Calculated properties

crystal	symmetry	system	functional	remark	result
AlLaZn	P6₃mc, no. 186	+3.38% shear deformation between [11-20] and [1-100]	r²SCAN-L	doubtful: the average over energy may be far from the value at the Fermi level itself, and can even change the other way	electronic density of states near the Fermi level (within about 0.2 eV) 0.170 states/eV per atom
Au₂CuSn	Fm-3m, no. 225	under an applied pressure of 2 GPa	LDA	-	electronic density of states near the Fermi level (within about 0.2 eV) 0.270 states/eV per atom; mean magnitude of the group velocity on the Fermi surface 8.962 10⁵ m/s